{"compound": "FeRh3Zr8", "space_group": "C222", "method": "DFT (r2SCAN)", "elastic stiffness C11 [GPa]": 140, "elastic stiffness C12 [GPa]": 99.1, "elastic stiffness C13 [GPa]": 103, "elastic stiffness C22 [GPa]": 166, "elastic stiffness C23 [GPa]": 122, "elastic stiffness C33 [GPa]": 145}
{"compound": "BFe2O4 warwickite", "space_group": "P2_1/c", "method": "r2SCAN+U", "elastic stiffness C11 [GPa]": 224, "elastic stiffness C12 [GPa]": 108, "elastic stiffness C13 [GPa]": 93.3, "elastic stiffness C22 [GPa]": 251, "elastic stiffness C23 [GPa]": 120, "elastic stiffness C33 [GPa]": 291}
{"compound": "CaNiPd", "space_group": "Imma", "method": "DFT (r2SCAN)", "elastic stiffness C44 [GPa]": 46.5, "elastic stiffness C55 [GPa]": 55.3, "elastic stiffness C66 [GPa]": 35.5}
{"compound": "CInRuSc2", "space_group": "P4/mmm", "method": "DFT (r2SCAN)", "elastic stiffness C11 [GPa]": 243, "elastic stiffness C12 [GPa]": 33.7, "elastic stiffness C13 [GPa]": 87.2, "elastic stiffness C33 [GPa]": 368, "elastic stiffness C44 [GPa]": 70.5, "elastic stiffness C66 [GPa]": 43.7}
{"compound": "Cu2S3Sn", "space_group": "Imm2", "method": "DFT (r2SCAN)", "elastic stiffness C11 [GPa]": 122, "elastic stiffness C12 [GPa]": 38.2, "elastic stiffness C13 [GPa]": 64.7, "elastic stiffness C22 [GPa]": 126, "elastic stiffness C23 [GPa]": 60.0, "elastic stiffness C33 [GPa]": 97.6}
{"compound": "SrMgAu2Zn2", "space_group": "P-3m1", "method": "DFT (r2SCAN)", "elastic stiffness C11 [GPa]": 130, "elastic stiffness C12 [GPa]": 66.9, "elastic stiffness C13 [GPa]": 36.8, "elastic stiffness C33 [GPa]": 80.9, "elastic stiffness C44 [GPa]": 19.6, "elastic stiffness C14 [GPa]": 0.4}
{"compound": "Hf4PtZn3", "space_group": "Pmm2", "method": "DFT (r2SCAN)", "elastic stiffness C11 [GPa]": 164, "elastic stiffness C12 [GPa]": 118, "elastic stiffness C13 [GPa]": 100, "elastic stiffness C22 [GPa]": 210, "elastic stiffness C23 [GPa]": 93.7, "elastic stiffness C33 [GPa]": 235}
{"compound": "InOTi3", "space_group": "Pm-3m", "method": "DFT (r2SCAN)", "elastic stiffness C11 [GPa]": 252, "elastic stiffness C12 [GPa]": 81.4, "elastic stiffness C44 [GPa]": 81.5}
{"compound": "Ca3Cu2O6Sr", "space_group": "Cm", "method": "DFT (r2SCAN)", "elastic stiffness C44 [GPa]": 48.4, "elastic stiffness C55 [GPa]": 56.6, "elastic stiffness C66 [GPa]": 97.1, "elastic stiffness C15 [GPa]": 25.7, "elastic stiffness C25 [GPa]": 17.3, "elastic stiffness C35 [GPa]": -6.9}
{"compound": "Sc2TeY", "space_group": "Cmcm", "method": "r2SCAN+rVV10", "elastic stiffness C44 [GPa]": 37.6, "elastic stiffness C55 [GPa]": 59.9, "elastic stiffness C66 [GPa]": 47.0}
{"compound": "ScSe2", "space_group": "C2/m", "method": "DFT (r2SCAN)", "elastic stiffness C11 [GPa]": 145, "elastic stiffness C12 [GPa]": 49.3, "elastic stiffness C13 [GPa]": 41.8, "elastic stiffness C22 [GPa]": 77.1, "elastic stiffness C23 [GPa]": 57.2, "elastic stiffness C33 [GPa]": 110}
{"compound": "NiRuSe4", "space_group": "P2_1/c", "method": "DFT (r2SCAN)", "elastic stiffness C46 [GPa]": 2.9}
{"compound": "Cu2SeSnTe3Zn", "space_group": "Cm", "method": "r2SCAN+rVV10", "elastic stiffness C46 [GPa]": 0.0}
{"compound": "HfIr3Mg2", "space_group": "Cmmm", "method": "DFT (r2SCAN)", "elastic stiffness C44 [GPa]": 106, "elastic stiffness C55 [GPa]": 104, "elastic stiffness C66 [GPa]": 75.2}
{"compound": "BaMgS2", "space_group": "Pmmn", "method": "r2SCAN+rVV10", "elastic stiffness C11 [GPa]": 73.9, "elastic stiffness C12 [GPa]": 39.0, "elastic stiffness C13 [GPa]": 36.8, "elastic stiffness C22 [GPa]": 111, "elastic stiffness C23 [GPa]": 27.6, "elastic stiffness C33 [GPa]": 106}
{"compound": "IrZnZr", "space_group": "Cmcm", "method": "DFT (r2SCAN)", "elastic stiffness C44 [GPa]": 73.0, "elastic stiffness C55 [GPa]": 105, "elastic stiffness C66 [GPa]": 67.9}